Simulation summary

HSE06 on r²SCAN+rVV10 geometries predicts that a WSSe/WSe2 heterobilayer with AbA BaB stacking (WSSe on top, Se-W-S from bottom to top) (stacking notation starts at the bottom, capitals mark anions, common in-plane lattice imposed on the layers) (remark: not checked against measurements) has a Γ-point valence band edge referenced to the upper vacuum level of -6.042 eV, a share of the VBM partial charge density in layer 1 from the bottom of 21 %, a share of the VBM partial charge density in layer 2 from the bottom of 79 %, an E_CBM(K) − E_vac (top side) of -4.185 eV, a wavefunction weight on layer 1 from the bottom at the conduction band edge E_c of 0.00 % and a wavefunction weight on layer 2 from the bottom at the conduction band edge E_c of 100 %.